Within DFT-r2SCAN, Ta2TiCN2 (Pm) is found to have a calculated density of 11.01 g/cm^3, an average nearest-neighbor distance of 2.086 Å, a cell parameter a of 5.083 Å, a b of 2.904 Å, a unit-cell parameter c of 5.250 Å and a β (conventional cell) of 118.9 degrees.
Within DFT-PBE, trigonal Ta₅TiC₆ (No. 164) is found to have a calculated density of 12.84 g/cm^3, an average nearest-neighbor distance of 2.224 Å, a cell parameter a of 3.152 Å, a unit-cell parameter c of 15.40 Å and a mean bond length between the Ti site and its 6 nearest neighbours of 2.207 Å.
Within DFT-PBE, La3GdPt4Bi4 (P-43m) (+0.75% uniaxial strain along [001]) is found to have a calculated density of 10.89 g/cm^3, an average nearest-neighbor distance of 2.982 Å, a shortest Gd–X distance (X in the first shell) of 2.938 Å, a d_max from Gd to its first coordination shell of 2.938 Å and an average strain perpendicular to the loading direction of -0.207 %.
Within rev-vdW-DF2, tetragonal Cu₂ZnSnSe₄ (CZTSe) (No. 99) is found to have a calculated density of 5.557 g/cm^3, an average nearest-neighbor distance of 2.521 Å, a cell parameter a of 4.886 Å, a unit-cell parameter c of 7.849 Å and a mean first-shell distance ⟨R⟩ for the Se site of 2.486 Å. Measurements on Cu2ZnSnSe4 (tetragonal, I-4) find a density of 5.68 g/cm³ (experimental).